Calculated properties

| crystal | symmetry | theory | remark | energy of formation [eV/atom] |
|---|---|---|---|---|
| C4 Nb1 Si3 | R3m, #160 | OFR2 | - | -0.09 |
| Al1 C2 Nb2 W1 | P63mc, #186 | LDA | - | -0.47 |
| ordered Mg0.2Cd0.8Se | R3m, #160 | AM05 | - | -0.72 |
| Cu4 Pd1 Y1 | R3m, #160 | HSE | - | -0.36 |
| W4GaGe | P4/mmm | rSCAN | doubtful: it includes the strain energy of another functional's geometry | 0.22 |
| Cd1 Ga2 Zr1 | P4/mmm, #123 | r²SCAN | - | -0.42 |
| Ti6ZnSi | P-6m2 | PET-OMat-S (machine-learned potential) | - | -0.31 |
| Na1 Nb1 S2 | P-6m2, #187 | GGA-PBEsol | - | -1.30 |
| ordered Ba0.5Sr0.5HfO3 | R3, #146 | r2SCAN+D3(BJ)-ATM | - | -3.57 |
| Hf2ZrGeO8 | C222 | r²SCAN | - | -3.19 |
| Al1 As3 B4 N2 | R3m, #160 | WC | doubtful: it includes the strain energy of another functional's geometry | -0.30 |
| Cs1 I6 La1 Na2 | R3, #146 | AM05 | doubtful: it includes the strain energy of another functional's geometry | -1.48 |
| Nb1 Pt1 | P4/mmm, #123 | AM05 | - | -0.65 |
| Au3 Bi1 Se4 | C2/m, #12 | OFR2 | - | -0.12 |
| Ag1 Br3 I1 Na3 | Pm-3m, #221 | SG4 | - | -1.16 |
| Hf2ZrSe6 | Cm | GGA-PBEsol | - | -1.25 |